DFT results

Within r²SCAN+rVV10, a C atom (bonded to F and 2 C, and to Al of the surface) of intact adsorbed hexafluorobutadiene on bare (10-10) face of AlN (coverage 1.08 per nm²) (remark: at best metastable, as a reacted form is lower) is found to have an interatomic distance between bonded C and F atoms of 1.41 angstrom, a shortest C–C bond length of 1.46 angstrom, a max. C-C bond distance of 1.57 angstrom, a C–Al(surf) bond length of 2.07 angstrom and a vertical position with respect to the top non-H surface atom prior to adsorption of 2.0 angstrom.